C on O's site with added H near the interface of amorphous Al2O3 on β-Ga2O3(-201), 0.8 Å into the β-Ga2O3 from interface 1; HSE06 hybrid DFT (remark: one site in one model; the passivant doesn't stay bonded at the defect; the defect moves or rebonds away from this site; includes a wider rearrangement of the stack; an unsure charge correction; this method missed its lab check); (+7/+5) trap energy level above the β-Ga2O3 valence band (ET − EV): 2.46 eV
interstitial H near the interface of amorphous SiO2 on β-Ga2O3(-201), 1.6 Å into the amorphous SiO2 from interface 2, bonded to 1 O at charge +1, bonded to 1 Ga at charge -1; HISS (remark: one site in one model; its depth differs with its charge; the same calculation in HSE06 missed its lab check); (+1/-1) trap energy level above the β-Ga2O3 valence band (ET − EV): 4.82 eV